crystal & symmetry & functional & remark & result \\
\hline
LaPdGe₂Sn & I4mm, #107 & PET-OMat-S (machine-learned potential) & - & stiffness matrix element C44 22.13 GPa; Poisson's ratio ν_H in the Hill approximation 0.355; longitudinal wave velocity of the polycrystalline aggregate 3.853 km/s; S-wave velocity of the polycrystalline material 1.827 km/s; Debye temperature from elastic wave velocities 216.7 K \\
MgLaZnIn₂ & I4̄m2, #119 & HISS+SOC & - & density of electronic states g(E) within roughly 0.2 eV on either side of the Fermi level 0.219 states/eV per atom \\
TlInBi2O8 & C2/m & HSE06 & - & theoretical bandgap energy 1.50 eV \\
Ba₂CdIn₂O₆ & C2/m, #12 & r2SCAN+D3(BJ)-ATM & - & m_h* (harmonic average over directions) 1.531 m_0 \\
Ta₇Mo & P4/mmm, #123 & MS-B86bl & - & mean atomic volume 17.4 Å^3/atom \\
Pb2Hg2Se3Te & R3m & r²SCAN & - & formation energy from the elements -0.29 eV per atom \\
SrAgGe3 & I4mm & HISS & - & density of electronic states g(E) within roughly 0.2 eV on either side of the Fermi level 0.199 states/eV per atom \\
Pd₂CdCu₃ & P4/mmm, #123 & HISS & - & density of electronic states g(E) within roughly 0.2 eV on either side of the Fermi level 0.211 states/eV per atom \\
VTa₃Nb₂C₃ & P3m1, #156 & r²SCAN & - & mass per unit volume 11.19 g/cc; mean nearest-neighbour (NN) spacing 2.159 Å; a-axis length 3.089 Å; cell length c 14.64 Å; average V-site bond length (3 nearest neighbors) 2.080 Å \\
CuLu₃Sb₂Te₂ & P4̄m2, #115 & WC & doubtful: it includes the strain energy of another functional's geometry & formation energy from the elements -0.50 eV per atom \\
Ba₂AgCuP₂ & P6̄m2, #187 & PET-OMat-S (machine-learned potential) & without LO-TO splitting & maximum zone-center phonon frequency (no LO-TO splitting) 234 1/cm \\
magnesium fluosilicate (MgSiF₆) & Fm3̄m, #225 & LDA & - & electron band mass 0.56 m_0 \\